Computed values

Experimentally, KCl (Fm-3m) has a band gap of 8.5 eV (NaCl type). We ran GW (G0W0@PBE) on potassium chloride (KCl) and found that its calculated band gap is 7.9 eV.

When SnHfSr2O6 (No. 123) (under 3 GPa) is calculated with DFT (LDA), the calculated band gap is 4.0 eV.

When MoAsBr (No. 160) (under 2 GPa) is calculated with GW (G0W0@PBE), the calculated band gap is 0.6 eV.

When Zr2N2O (No. 11) is calculated with DFT-PBEsol, the calculated band gap is 1.0 eV.

When AlIn2As3 (No. 156) (-1% [1-100] uniaxial strain) is calculated with PBE+D3(BJ), the calculated band gap is 0.2 eV.

When a sheet of GeS is calculated with HSE06@PBE, the calculated band gap is 1.9 eV.

We ran GW (G0W0@PBEsol) on AlInScN3 (No. 156) and found that its calculated band gap is 2.9 eV.

We ran DFT-PBE on orthorhombic bismuth metasilicate (No. 36) (+3.6% shear, axes [001] and [100]) and found that its calculated band gap is 2.7 eV.